{"compound": "near-interface Si dangling bond backed by three C, SiO2 on 4H-SiC(1-100)", "system": "0.3 Å into the 4H-SiC from interface 1", "method": "HISS", "remark": "one site in one model; shallow levels aren't counted", "lowest-formation-energy charge state with the Fermi level at the valence band edge of 4H-SiC [e]": 1, "most stable charge state when EF lies at the CBM of 4H-SiC [e]": -1}
{"compound": "*Al(CH3)ClI → *Al(CH3)I + *Cl on Al3Ti(110) (Al-terminated)", "method": "rev-vdW-DF2", "Al-Cl separation at the saddle point for the dissociating bond [Å]": 3.37, "transition-state imaginary-mode wavenumber with immobile slab atoms, sign dropped [cm-1]": 59, "Bader charge on the adsorbate in the transition state (net) [e]": -1.27, "ΔZPE‡ (forward) [eV]": -0.01}
{"compound": "gas-phase reaction ZrEt4 → ZrEt3 + Et", "method": "PBE0-D3(BJ)", "remark": "not checked against measurements", "enthalpy of bond dissociation at 298 K [kJ/mol]": 277.3, "reaction entropy change at 298 K, 1 bar [J/(mol K)]": 184}
{"compound": "niobium-doped 2H-WS2 (P63/mmc) at a doping level of 5.7×10²⁰ atoms/cm³ (3.12% W-site substitution)", "system": "non-SOC calculation, bulk layered phase, ordered array of charge-neutral dopants, undoped lattice constants from r2SCAN+rVV10", "method": "LAK on r²SCAN+rVV10 geometries", "remark": "the same calculation in HSE06 missed its lab check", "m*_opt (holes) [mₑ]": 0.758, "unscreened plasma frequency [eV]": 1.02}